compound & space group & case & method & remark & result \\
\hline
gaseous Pd(PMe3)⁺ & - & doublet, cation of: (trimethylphosphine)palladium & ωB97X-D3(BJ) & - & Hirshfeld charge of the palladium atom 0.52 e; Hirshfeld charge on the trimethylphosphine ligand 0.48 e; Hirshfeld spin density on Pd 0.80; spin population on PMe₃ (Hirshfeld) 0.21 \\
amorphous In-Ga-Zn-O (In:Ga:Zn = 3:1:2) & - & O atom (bonded to 1 Ga and 3 Zn; 2.97 Å from the defect) at an O vacancy (charge 0; the missing O was bonded to 1 In, 1 Ga and 2 Zn; nearest metals In at 1.4 Å, Zn at 1.8 Å, Zn at 2.6 Å, Ga at 3.0 Å and Ga at 3.6 Å) & HSE06 on r2SCAN geometries & such values missed their lab check; a learned potential made the glass & ¹⁷O C_Q -4.46 MHz \\
an extra Ru atom in amorphous TiB2 & - & relaxed from the largest voids, mean over sites & r2SCAN & this method missed its lab check; a learned potential made the glass; the glass settled further at some sites; a lower path may be missing; single hops understate the barrier to diffusion & migration barrier of the lowest-energy single hop, relative to its starting site 2.27 eV; E$_{sol}$(TS) of the lowest-barrier hop, ref. bulk Ru 1.21 eV \\
amorphous In-Ga-Zn oxide (In:Ga:Zn = 4:2:3) & - & O atom (bonded to 3 In and 1 Zn; 3.18 Å from the defect) at an O vacancy (charge 0; the missing O was bonded to 1 In, 1 Ga and 2 Zn; nearest metals Ga at 1.7 Å, Zn at 1.9 Å, Zn at 2.0 Å, In at 2.9 Å and Ga at 3.2 Å) & r2SCAN & such values missed their lab check; a learned potential made the glass & ¹⁷O C_Q 3.19 MHz; electric-field-gradient (EFG) asymmetry η 0.40 \\
amorphous InGaZnO$_{4}$ quenched at 270 K/ps & - & In atom (with a share of the trapped electrons; neighbours O at 2.08, 2.10 and 2.23 Å; nearest metal Zn at 2.66 Å; 1.57 Å from the defect) at an O vacancy holding one H (charge -1; as H on metal; the missing O was bonded to 1 In and 3 Zn; nearest metals In at 1.6 Å, In at 1.8 Å, Zn at 2.0 Å, Zn at 3.6 Å and In at 3.9 Å) & LAK on r2SCAN geometries & such values missed their lab check, which had only other elements; a learned potential made the glass; metals trap two of the electrons, and in HSE06 such forms are almost never as stable as charge +1; includes a lasting rearrangement of the glass & nuclear quadrupole interaction constant C_Q(¹¹⁵In) 334 MHz; electric-field-gradient (EFG) asymmetry η 0.88 \\
amorphous InZnO_x (In/Zn = 1/3) & - & Zn atom (bonded to 4 O; 2.62 Å from the defect) at interstitial H (charge +1; as a hydroxyl; nearest metals Zn at 2.3 Å, Zn at 2.4 Å, Zn at 2.5 Å, Zn at 2.6 Å and Zn at 2.7 Å) & LAK on r2SCAN geometries & such values missed their lab check; a learned potential made the glass & ⁶⁷Zn NQCC (C_Q) 17.6 MHz \\
dissociation of adsorbed CH$_{2}$CHCHCH$_{2}$ into adsorbed CH$_{2}$CHCCH$_{2}$ and H on Mo(110) & - & - & optB88-vdW//rev-vdW-DF2 & not checked against measurements & energy of reaction with all species adsorbed separately -0.55 eV \\
one Sn adatom on Si(111):H (one H on each surface Si) & - & unreacted with the surface & rev-vdW-DF2 & the same calculation in r2SCAN+rVV10 missed its lab check; the program warned about an electronic state & −E$_{ads}$, relative to the free atom (positive for stable adsorption) 0.79 eV \\
low quartz (SiO$_{2}$) & - & carbon atom occupying a silicon lattice site (CSi), charge -1, spin 1/2, about C1 symmetry, nucleus: O with 1 C at 1.36 Å and 1 Si at 1.63 Å, 1.36 Å from the atom with the most spin, the lower in isotropic coupling's size of 2 such & r2SCAN on HSE06 geometries & this charge is never the stable one & ¹⁷O quadrupolar coupling constant C$_{Q}$ -9.07 MHz; Voronoi atomic spin population ρ 0.092 electrons \\
the reaction cyclo[C(CH2CH3)(SiH2)CHCHCHCH]* → cyclo[C(CH2CH3)(SiH)CHCHCHCH]* + H* on Si-terminated CoSi2(111) & - & - & rev-vdW-DF2 & this method missed its lab check & transition-state energy relative to the adsorbed reactant 0.16 eV \\
cassiterite (SnO$_{2}$) & - & interstitial nickel atom (Ni$_\text{i}$) & r2SCAN & - & Bader charge of the Ni atom in charge state +3 1.38 e; Bader charge of the Ni atom in charge state +2 1.20 e \\
amorphous TiO$_{2}$ with 4.1×10¹⁴ OH/cm² & - & reaction O-H* + Hf(NMe2)4 → O-Hf(NMe2)3* + HNMe2 (Hf(NMe2)4 = tetrakis(dimethylamido)hafnium) at a full inhibitor layer of acetic acid (bound by AcOH + OH* → C2H3O2* + H2O; 4.1 per nm²), less one molecule per cell,, 1.46 nm² cell, gas at 10 Pa & transition-state theory on HSE06-D3(BJ)//r2SCAN+rVV10 & not checked against measurements; from a constrained structure, not a true saddle; one patch of a glass that a learned potential made; with estimated vibrations & log10 of the reverse rate constant in s⁻¹ at 250 °C 2.5; base-10 logarithm of the reactive sticking coefficient, 250 °C 0.0 \\
polar orthorhombic (Pca21) ZrO2 with Nd on 6.25% of the cation sites and compensating vacancies on 1.56% of the O sites & - & stress-free, one quasi-random Zr30Nd2O63 cell, uniform polarization reversal with the polar and spacer layers swapping roles & r2SCAN & the same calculation in r2SCAN+rVV10 missed its lab check; real films switch at far lower fields & intrinsic E$_{c}$ from the steepest slope of the path (forward) 7.6 MV/cm; ideal coercive field from the steepest point of the switching energy profile, backward 3.7 MV/cm \\
gas-phase dissociation SnMe(NH2)2 → Sn(NH2)2 + CH3 & - & - & CCSD(T)//ωB97X-D3(BJ) & not checked against measurements & dissociation energy at 0 K 0.82 eV \\
monoclinic HfO2 & P21/c & vacancy of O, on the O site with 4 Hf neighbours at a mean 2.20 Å, net spin 0 μB at charge 0 and 1 μB at charge -1 & r2SCAN & the host also self-traps holes; such energies were too low in their lab check & vertical transition energy for radiative hole capture, initial charge state -1 3.74 eV \\
amorphous In2O3 & - & In atom (bonded to 5 O at 2.08 to 2.35 Å), defect-free, quenched sample 3 & r2SCAN & such values missed their lab check, which had only other elements; a learned potential made the glass & nuclear quadrupole interaction constant C_Q(¹¹⁵In) -205 MHz; electric-field-gradient (EFG) asymmetry η 0.43 \\
reaction iPr-amd* → CH3CH(CH3)NC(CH3)NC(CH3)CH3* + H* on Ni-terminated δ-Ni2Si(100) (axes b < a < c) & - & iPr-amd: N,N'-diisopropylacetamidinate & RPBE//rev-vdW-DF2 & - & transition-state energy relative to the adsorbed reactant 0.93 eV \\
amorphous Si3N4 with 4.3 NH2 and 4.3 NH per nm² & - & Hf(NO3)4 adsorbed, 1.16 nm² cell & r2SCAN+rVV10 & not checked against measurements; one patch of a glass that a learned potential made; the slab has a lower form & non-dissociative adsorption energy (negative if bound) -1.89 eV \\
clean (0001) surface of ruthenium & - & reaction RuO4 → RuO3* + O* at a full inhibitor layer of methanethiol (bound by MeSH → CH3S* + ½ H2; 6.3 per nm²), less one molecule per cell,, 1.57 nm² cell, gas at 10 Pa & transition-state theory on r2SCAN+rVV10 & not checked against measurements; from a constrained structure, not a true saddle; the inhibitors move aside, over an unknown barrier; with estimated vibrations & log10 of the site-normalised net rate (s⁻¹) at 150 °C, parallel reactions not considered 4.3; log10 of the site-normalised net rate (s⁻¹) at 250 °C, parallel reactions not considered 4.3; log10 of the site-normalised net rate (s⁻¹) at 350 °C, parallel reactions not considered 4.2 \\
a parallel bilayer of HfS2 sliding from AbC AbC to AbC BcA stacking & - & sites lettered from the bottom, anions in capitals & LDA & not checked against measurements & a (constrained to the monolayer lattice constant a$_{ML}$) 3.564 Å; sliding barrier (out of AbC AbC stacking) 37.35 meV per unit cell; sliding barrier per area (out of AbC AbC stacking) 3.395 meV/Å²; sliding barrier (out of AbC BcA stacking) 0.91 meV per unit cell; peak interlayer shear stress (out of AbC AbC stacking) 594 MPa \\
pristine (110) facet of W & - & ordered monolayer of the carboxylic acid C11H5F17O2 (R-COOH → RCOO* + ½ H2, R = 1H,1H,2H,2H-perfluorodecyl), 2.83 molecules per nm², 1 per cell & rev-vdW-DF2 & this kind of calculation missed its lab check; such tilts were far too large & polar angle of the tail axis measured from the substrate normal 49 ° \\
the gas-phase dissociative ionization e⁻ + AlCl2(OSiH3) → AlCl2 + SiH3O⁺ (rearranged) + 2 e⁻ & - & - & ωB97M-V//ωB97X-D3(BJ) & not checked against measurements & reaction threshold energy from thermochemistry at 0 K 11.84 eV \\
parallel bilayer of BN midway between Ab Bc and Ab Ca stacking & - & under a vertical pressure of 0.5 GPa, sites lettered from the bottom, anions in capitals & rev-vdW-DF2 & not checked against measurements; sensitive to the choice of valence shells & energy (enthalpy) relative to Ab Bc stacking 4.83 meV per unit cell; vdW gap d$_{vdW}$ (atomic plane to atomic plane) 3.274 Å \\
alpha-Al$_{2}$O$_{3}$ & - & carbon atom occupying an oxygen lattice site (CO), in its lowest form at each charge & DD-r2SCAN & not checked against measurements & charge-state -1 relaxation volume, Fermi level pinned to the valence band edge 6.9 Å³; relaxation volume of the defect with charge -1, electron chemical potential at the CBM -1.2 Å³ \\
Sr-substituted polar orthorhombic HfO$_{2}$ with Sr on 9.38% of cation sites and 4.69% of the O sites vacant to compensate it & - & stress-free, one quasi-random Hf29Sr3O61 cell & r2SCAN+rVV10 & the polar phase is strongly distorted & crystal density 9.766 g/cm^3; effective polar-mode frequency 258 cm^-1 \\
beryllium-doped tetragonal Hf$_{0.5}$Zr$_{0.5}$O$_{2}$ (space group P42/nmc) with Be on 3.12% of its cation sites and compensating vacancies on 1.56% of its O sites & - & clamped to the polar phase's (111) plane at +2% biaxial strain, in its own lowest orientation, one quasi-random Zr16Hf15BeO63 cell & LDA & not checked against measurements; the tetragonal cell is distorted, and is tetragonal only on average & orientationally averaged ε$_{∞}$ 5.23 \\
SiO$_{2}$/strained-Si$_{0.75}$Ge$_{0.25}$(110) (in-plane lattice constant of Si) & - & Si atom (bonded to 4 O at 1.57 to 1.74 Å; 2.4 Å from the defect's centre; 2.2 Å into the amorphous SiO2 from the interface) at interstitial H (charge +1; 3.0 Å into the amorphous SiO2 from the interface) in a stack & HSE06 & one small model of the interface & ground-state IAO charge of Si 1.83 e \\
the gas-phase dissociative electron attachment e⁻ + BCl2(OH2) → BCl(OH2)⁻ + Cl & - & - & B2GP-PLYP-D3(BJ)//ωB97X-D3(BJ) & not checked against measurements & reaction threshold energy from thermochemistry at 0 K 3.31 eV \\
ferroelectric Pca2_1 Hf$_{0.5}$Zr$_{0.5}$O$_{2}$(001) film sandwiched between Mo(110) electrodes under short-circuit conditions & - & 8 cation planes thick, ordered alloy, bcc Mo strained to fit the film, abrupt single-domain model, polarization counted from cubic fluorite, polarized from bottom to top, with one O vacancy between cation planes 6 and 7 from the bottom, on a site that is threefold in the bulk, one per 79 Å², neutral cell & r2SCAN+rVV10 & not checked against measurements & relaxed d$_{min}$(vac–Zr) 2.14 Å; relaxed d$_{min}$(vac–O) 2.48 Å; relaxed d$_{min}$(vac–Hf) 2.01 Å \\
monoclinic (P21/c) HfO2 with Y on 6.25% of the cation sites and compensating vacancies on 1.56% of the O sites & - & clamped to the polar phase's (111) plane at +2% biaxial strain, in its own lowest orientation, one quasi-random Hf30Y2O63 cell & r2SCAN+rVV10 & not checked against measurements & mean static dielectric constant at fixed strain 18.2; static ε^S$_{33}$ in the film frame, long axis at ~55° and twofold axis at ~55° to the film normal, normal within the obtuse monoclinic angle 18.8; orientationally averaged ε$_{∞}$ 4.65; lowest principal low-frequency permittivity at constant strain, electronic plus ionic 15.6; intermediate principal static dielectric constant (strain-clamped) 18.9; highest principal static k value at fixed strain 20.1 \\
gas-phase dissociative ionization e⁻ + SiMe2(nPr) → SiMe2 + nPr⁺ (rearranged) + 2 e⁻ & - & - & B2GP-PLYP-D3(BJ)//ωB97X-D3(BJ) & not checked against measurements & reaction threshold energy from thermochemistry at 0 K 9.72 eV \\
ferroelectric Pca2_1 Hf$_{0.5}$Zr$_{0.5}$O$_{2}$(111) film sandwiched between Ru(0001) electrodes under short-circuit conditions & - & 6 cation planes thick, ordered alloy, hcp Ru strained to fit the film, abrupt single-domain model, polarization counted from cubic fluorite, with La in place of all the outermost cations and 1/2 O removed for each outermost cation at its top interface, polarized toward the top interface & r2SCAN+rVV10 & not checked against measurements & out-of-plane electric field E$_{film}$ (negative if opposed to the polarization P) 3.0 MV/cm \\